Eu2Pd2Ge (Fdd2) / PBE+U / volume: 23.8 Å³ per atom
ZnPb<sub>2</sub>S<sub>2</sub>Se (P-3m1) / DFT (PBEsol) / volume: 22.9 Å³ per atom